Formula	Space group	Case	Method	γ_surf [J/m2]
Mn9CoGe4 (manganese cobalt germanide)	#23	(101) face	DFT (r2SCAN)	1.45
BeSc2SiN4	P21	(201) surface	DFT (r2SCAN)	1.87